Q: What does r²SCAN give for ZnAlPS (#160)?
A: The volume per atom is 20.0 A^3/atom.